Au2Zn15Zr2 in R-3m; r²SCAN; computed band gap in the presence of spin-orbit coupling: 0.00 eV
BaF6HgLi in P312; r²SCAN; computed band gap in the presence of spin-orbit coupling: 0.00 eV
Ir3Sn5Y2 in Cmc2_1; r²SCAN; computed band gap in the presence of spin-orbit coupling: 0.00 eV
Li2Mg2PdPtSn2 in P-4m2; r²SCAN; computed band gap in the presence of spin-orbit coupling: 0.00 eV